Simulation summary

r²SCAN run on Pt₄AlGe₃ (Cm, monoclinic) finished: mean energy of a set of vacancies = 0.45 eV
r²SCAN run on Fe₄Ta₂O₉ (P1̄, triclinic) finished: shear modulus = 51 GPa, Young's modulus = 139 GPa